hexagonal LuCuSi (lutetium copper silicide) (P6_3mc, No. 186) (+2% (0001) biaxial strain) was studied in r2SCAN, where its lattice strain Δd/d_0 of the (0001) planes equals -2.585 %.
orthorhombic Nb3B4 (niobium boride) (Immm, No. 71) (-2.4% (100) biaxial strain) was studied in HSE06 (remark: without LO-TO splitting), where its highest Γ-point phonon frequency equals 847 cm^-1.
Within GW (G0W0@HSE06), tetragonal LiLa2CuO2S2 (P-4m2, No. 115) (+1.6% (100) biaxial strain) is found to have a theoretical direct gap E_g,dir of 3.436 eV.
In3Al2P4Sb (Imm2) (-1.6% uniaxial strain along [100]) was studied in LDA, where its theoretical energy gap equals 0.3 eV.
tetragonal CdPtNiZn intermetallic (I-4m2, No. 119) was studied in AM05, where its N(E) within ~0.2 eV of E_F equals 0.331 states/eV per atom and its Fermi velocity averaged over the Fermi surface equals 7.816 10⁵ m/s.
triclinic ordered Ba2GeSe0.5S3.5 (P1, No. 1) was studied in r2SCAN (remark: without LO-TO splitting), where its highest Γ-point phonon frequency equals 401 cm^-1.
Experiment gives unstrained MnCo2Sn (Fm-3m) a saturation moment per atom of 1.24 μB (low temperature compared to Tc, SQUID magnetometry). cubic MnCo2Sn intermetallic (Fm-3m, No. 225) (uniaxial strain ∥ [110]: +1.5%) was studied in r²SCAN+rVV10, where its magnetic moment per atom equals 1.3 μB/atom.
Pb5SnS4Se2 (P-3m1) (+2.4% biaxial strain in the (11-20) plane) was studied in r²SCAN+rVV10, where its average volume per atom equals 28 Å^3/atom.
monoclinic ordered Mg0.5Cd0.5Ge2 (P2/m, No. 10) was studied in PBEsol, where its theoretical energy gap equals 0.0 eV.
tetragonal ScSb2O4Cl (P4/mmm, No. 123) was studied in PBEsol, where its bulk elastic modulus equals 93 GPa.
Within r²SCAN+SOC, tetragonal Mg4GaSn intermetallic (P4/mmm, No. 123) is found to have a N(E) within ~0.2 eV of E_F of 0.342 states/eV per atom.
monoclinic YScGe2O7 (C2, No. 5) (-2.4% (001) biaxial strain) was studied in r2SCAN, where its average volume per atom equals 13 Å^3/atom.
orthorhombic TaVGa2 intermetallic (Amm2, No. 38) (+1.6% (001) biaxial strain) was studied in HSE06, where its theoretical energy gap equals 0.0 eV.
monoclinic LuSbI6 (C2, No. 5) (-1% (001) biaxial strain) was studied in r²SCAN+D3(BJ), where its lattice parameter a equals 7.379 Å, its b equals 12.78 Å, its c equals 7.415 Å, its D_calc equals 5.324 g/cm3, its mean nearest-neighbor separation equals 2.974 Å and its minimum first-shell coordination distance d_min of Lu equals 2.967 Å.
rhombohedral ordered Ga0.75Al0.25N (R3m, No. 160) (uniaxial strain ∥ [11-20]: +1.6%) was studied in GFN1-xTB (tight binding), where its average volume per atom equals 13 Å^3/atom.
tetragonal GdSF (P4/nmm, No. 129) was studied in PBEsol (remark: without LO-TO splitting), where its highest Γ-point phonon frequency equals 351 cm^-1.
Within HSE06, Mg4ZnCu3 (P4/mmm) is found to have a theoretical energy gap of 0.0 eV.
Within HSE06, tetragonal CsRbK2OI2 (I4mm, No. 107) is found to have a formation energy from the elements of -1.4 eV per atom.
Within r2SCAN, tetragonal MgNiO2 (magnesium nickel oxide) (P4/mmm, No. 123) is found to have a lowest zone-center optical phonon frequency (negative if imaginary) of 204.6 cm^-1.
Within SOGGA, cubic Cu3BiS4 (copper bismuth sulfide) (P-43m, No. 215) is found to have a formation energy from the elements of -0.2 eV per atom.
Within r2SCAN, trigonal NbVW intermetallic (P-3m1, No. 164) is found to have a D_calc of 11.57 g/cm3, a mean nearest-neighbor separation of 2.684 Å, a lattice parameter a of 4.457 Å, a c of 5.465 Å, a mean interatomic distance between vanadium and its 14 nearest neighbouring atoms of 2.905 Å and a mean interatomic distance between niobium and its 14 nearest neighbouring atoms of 2.918 Å.
monoclinic ordered In2S0.5Se0.5 (C2/m, No. 12) (+2% (001) biaxial strain) was studied in SCAN+rVV10, where its N(E) within ~0.2 eV of E_F equals 0.265 states/eV per atom, its strain energy per atom equals 3.100 meV atom⁻¹ and its average of the two in-plane principal stresses (tension taken as positive) equals 0.754 GPa.
tetragonal La2W4Pb3SiC2 (I4mm, No. 107) was studied in mBEEF, where its average volume per atom equals 19 Å^3/atom.
monoclinic VSn2Se4Te2 (C2/m, No. 12) (lattice fixed to that of VPt2Se4Te2) was studied in rVV10, where its N(E) within ~0.2 eV of E_F equals 0.643 states/eV per atom, its DOS spin polarization near E_F equals 20.01 % and its maximum atom-resolved spin moment equals 1.403 Bohr magnetons.
LaLi4In (Cmmm) was studied in HSE06, where its bulk elastic modulus equals 28 GPa.
Within r2SCAN, orthorhombic Cs2PdSe2 (cesium palladium selenide) (Immm, No. 71) is found to have a lowest zone-center optical phonon frequency (negative if imaginary) of 41.91 cm^-1, an average lattice thermal conductivity at 300 K of 2.121 W m-1 K-1 and a lattice thermal conductivity (κ_xx + κ_yy + κ_zz)/3 at 300 K with one isotope per element of 2.136 W m-1 K-1.
cubic perovskite MgTlF3 was studied in HSE06, where its theoretical energy gap equals 5.3 eV.
Within r2SCAN, orthorhombic Y3ScAg6 intermetallic (Amm2, No. 38) is found to have a mean interatomic distance between yttrium and its 14 nearest neighbouring atoms of 3.273 Å.
orthorhombic Sr2Zn3O5 (strontium zinc oxide) (Immm, No. 71) was studied in r2SCAN, where its polycrystalline shear wave velocity equals 3.161 km/s and its Debye temperature Θ_D from the average sound velocity equals 447.9 K.
In3Te (R-3m) was studied in PBEsol+D3(BJ) (remark: doubtful: it includes the strain energy of another functional's geometry), where its formation energy from the elements equals -0.1 eV per atom.
Within LDA, Li2ThGeSe4 (P2/m) is found to have a theoretical energy gap of 0.7 eV.
orthorhombic LuTaO4 (lutetium tantalum oxide) (Cmc2_1, No. 36) was studied in HSEsol, where its theoretical direct gap E_g,dir equals 5.462 eV and its harmonic average of the effective mass of holes over crystal directions equals 1.764 m0.